r2SCAN with semicore states predicts that a Ga atom (bonded to 5 O at 1.91 to 2.06 Å) in amorphous Ga-Zn oxide (Ga:Zn = 5:1) (defect-free, quenched sample 4) (remark: such values missed their lab check; a learned potential made the glass) has a ⁷¹Ga C_Q of -6.2 MHz.
LAK on r2SCAN geometries gives a Ga atom (bonded to 5 O at 1.86 to 2.03 Å) in a-Ga-Zn-O (cation ratio Ga:Zn = 2:1) (defect-free quenched configuration #4) (remark: such values missed their lab check; a learned potential made the glass) a ⁷¹Ga C_Q of -8.1 MHz.
r2SCAN predicts that a Ga atom (bonded to 4 O; 3.43 Å from the defect) (the higher in coupling of 2 such) at an O vacancy with one H 2.4 Å away (charge -1; as H on metal; the missing O was bonded to 4 Ga; the metals nearest to the vacant site are Ga at 1.2 Å, Ga at 1.5 Å, Ga at 3.2 Å, Ga at 3.4 Å and Ga at 3.4 Å) in amorphous Ga2O3 (remark: such values missed their lab check; a learned potential made the glass; metals trap two of the electrons) has a ⁷¹Ga C_Q of 9.6 MHz and an asymmetry parameter of the nuclear quadrupole interaction of 0.45.
r2SCAN gives a Ga atom (bonded to 5 O; to 4 O without the defect; 3.57 Å from the defect) at an O vacancy with two H 3.9 and 4.1 Å away (charge 0; as two H on metals; the missing O was bonded to 3 Ga; the metals nearest to the vacant site are Ga at 2.1 Å, Ga at 2.1 Å, Ga at 2.8 Å, Ga at 2.9 Å and Ga at 2.9 Å) in a-In-Ga-O (cation ratio In:Ga = 1:5) (remark: such values missed their lab check; a learned potential made the glass; includes a lasting rearrangement of the glass) a ⁷¹Ga C_Q of -21.8 MHz and an asymmetry parameter of the nuclear quadrupole interaction of 0.08.